DFT results

rev-vdW-DF2 predicts that H* on EtCp-precovered Ru(0001) (1.3 EtCp/nm²) (slab area 1.59 × 10⁻¹⁴ cm² per cell) has a closest H(ads)–Ru(surf) contact of 1.90 Å.